- actinium oxybromide (AcOBr) in P4/nmm, no. 129: rev-vdW-DF2 net moment 0.00 μB per atom
- In2CaBa5O2 in I4/mmm, no. 139: r2SCAN+rVV10 volume 31.1 Å³ per atom
- thortveitite-type Cd2As2O7 in C2/m: r²SCAN net moment 0.00 μB per atom
- TiZr5Ca6F36 in C2/m, no. 12: PBE0 volume 19.2 Å³ per atom
- Th2GeO6 in C2/c, no. 15: r²SCAN calculated band gap 4.79 eV
- AlGa2Ru2Co in P4/mmm, no. 123: r²SCAN density 9.20 g/cm³, energy above competing phases 50 meV/atom, cohesive energy 4.84 eV/atom, states at Fermi level 0.66 per eV per atom
- Mg2NaNSe in P4/mmm, no. 123: r2SCANh energy of formation -0.93 eV per atom
- Ir4YB4 in P4_2/n, no. 86: r²SCAN density 13.07 g/cm³, cohesive energy 7.00 eV/atom, states at Fermi level 0.24 per eV per atom